## CuP2Si [I-42d]
r²SCAN results
magnetic moment: 0.00 μB per atom

## AgS4Sr2Y [Cmmm]
r²SCAN results
theoretical density: 4.18 g/cm3
atomization energy per atom: 4.76 eV atom⁻¹

## ThZr3Se6 [C2/m]
r2SCAN+rVV10, from the Fermi surface results
average plasma frequency: 3.39 eV

## CKNO5 [P1]
PET-MAD, harmonic (on a structure that the potential relaxed and DFT didn't) results
wavenumber of the lowest-lying q = 0 optical phonon computed with an ML potential (negative for an unstable mode): 41 cm^-1
ML-potential frequency of the top Gamma-point phonon excluding the LO shift: 2338 cm^-1
minimum phonon frequency over cell-doubling q-points with a machine-learned interatomic potential (negative values denote imaginary frequencies): -67 cm^-1
most negative phonon frequency (MLIP, 0 if no imaginary modes): -67 cm^-1
MLIP maximum phonon frequency: 2364 cm^-1

## GaMg2Pt [P63/mmc]
r2SCAN, for the best-conducting or the mean polarisation results
lowest plasmon energy for the electric field along the most conductive direction or averaged over directions: 14.72 eV

## NaSrBO3 [Pnma]
HSE06 results
calculated direct gap Eg^dir: 5.93 eV
theoretical density: 3.84 g/cm3
decomposition energy ΔEd (compound minus competing phases): 8 meV per atom
lab value: NaSrBO3 (P21/c): density 3.824 g/cm³ (X-ray density, powder X-ray diffraction)

## NiAs-type CuSn [P63/mmc]
r²SCAN results
E_form: 0.01 eV atom⁻¹

## Cs2GeSbAs [P-1]
HSE06 results
calculated band-gap energy: 1.22 eV

## HgS4Sb2 [C2/m]
r2SCAN+D4 results
magnetic moment: 0.00 μB per atom

## alpha-BaCu2S2
r²SCAN results
E_form: -1.12 eV atom⁻¹

## Zn(SeCN)2 [P41212]
r²SCAN results
calculated direct gap Eg^dir: 4.24 eV

## C2N3Tl [Imm2]
r2SCAN+rVV10 results
ε(0): 9.1